Calculated properties

We ran DFT-PBEsol on CdAl₂SiO₆ (space group P6̄m2) and found that its density of states within about 0.2 eV of the Fermi energy is 0.060 states/eV per atom.